Task: estimate the HSE06 (partly with r2SCAN force constants) + T-matrix and Boltzmann transport result for a Si substitutional on In in w-InN (charge +1, no free-carrier scattering, 1e20 defects/cm³) (remark: the same calculation in r2SCAN missed its lab check on dopants that give free carriers; the defect's scattering is probably a little low).
Answer: in-plane (⊥ c) lattice thermal conductivity at 300 K 65.5 W m-1 K-1 and lattice thermal conductivity along the c axis at 300 K 69.0 W m-1 K-1